Calculated properties

DFT-PBEsol run on B2 RhIn, titanium replacing rhodium (Ti_{Rh}), 1/16 substitution (remark: doubtful) finished: substitution energy = 0.98 eV
DFT-PBEsol run on RbTlS in P3m1, No. 156, nitrogen replacing sulfur (N_{S}), 1/9 substitution finished: substitution energy = 4.13 eV